Calculated properties

alpha-cristobalite SiO2 (P41212), V substituting for Si, 1 in 8 by HSE06 → calculated widest gap near the Fermi level 3.016 eV, calculated gap between filled and empty levels 3.016 eV, net spin moment of the cell 1 μB, largest spin moment on one atom 0.796 μB [lab value: undoped SiO2 (phase not stated): band gap = 9.0 eV (300 K)]
Cl1 Cs1 H1 O1 Rb1 (Cm) by HSEsol → calculated widest gap near the Fermi level 4.603 eV, calculated gap between filled and empty levels 4.603 eV
Al1 Mo6 Ti2(1 0 0) surface (C2/m), 12.1 Å thick by MACE-MPA-0 (machine-learned potential) → surface energy 3.10 J/m²
Cl4 Cu2 K1 Li1 (I222), neutral chlorine monovacancy, periodic cell with 32 atoms by HSE12 → calculated widest gap near the Fermi level 1.858 eV, calculated gap between filled and empty levels 1.524 eV, net spin moment of the cell 1 μB
Co1 Mg1 Ru1 Ta1 (F4̄3m) by r2SCAN → density of states within about 0.4 eV of the Fermi level 0.232 states/eV per atom
Hf1 S2 Te2 Zr1, two-dimensional structure by r2SCAN+rVV10 → ionization potential 5.13 eV
RbKAlF5 (Pmmm), neutral Rb interstitial, 32-atom cell, from the pure elements by vdW-DF3-opt1 (remark: doubtful: it includes the strain energy of another functional's geometry) → formation energy 0.76 eV
Mo3 Re1 S6 Te2 (Pmm2), substitutional chlorine on the sulfur site (site 2 of 3), 8.33% Cl substitution by rev-vdW-DF2 → density of states within about 0.4 eV of the Fermi level 0.234 states/eV per atom
Mo2 Pt1 Rh1 (Pmm2), neutral platinum monovacancy, vs. pure elements, 32 atoms/cell by HSE06 (remark: doubtful: it includes the strain energy of another functional's geometry) → formation energy 4.31 eV
Ca3Cu7Zn2 (C2/m), neutral Cu vacancy (7-fold site), 36-atom cell by LDA → density of states within about 0.4 eV of the Fermi level 0.463 states/eV per atom
Co1 Pt2 V1 (P4/mmm), substitutional iron on the cobalt site, 1/8 substitution by PBEsol (remark: doubtful) → substitution energy -0.75 eV
CaLa2Pd (Pnma), (001) surface, 9.6 Å film by r2SCAN → work function 3.03 eV